Simulation summary

compound; space group; case; theory; result
hafnium zirconium nitride (HfZr₃N₄); Pm-3m; boron substituting for nitrogen (B_N) (next to 6 Zr), 1 in 16; DFT (PBEsol); density of electronic states g(E) within roughly 0.4 eV on either side of the Fermi level 0.310 states/eV per atom
Rh2CoNiTi4; P4/mmm; -; DFT (LDA); "density of electronic states g(E) within roughly 0.4 eV on either side of the Fermi level 1.237 states/eV per atom; electron spin polarization in an energy window around EF 1.57 %; largest atomic spin magnetic moment 0.509 Bohr magnetons"
hafnium zirconium titanium nitride (HfZrTi₂N₄); C2/m; -; DFT (r2SCAN); density of electronic states g(E) within roughly 0.4 eV on either side of the Fermi level 0.392 states/eV per atom
platinum palladium silicide (Pt₃PdSi₂); Amm2; neutral palladium vacancy (V_Pd) (site 1 of 2), 36-atom cell; DFT (r2SCAN); density of electronic states g(E) within roughly 0.4 eV on either side of the Fermi level 0.182 states/eV per atom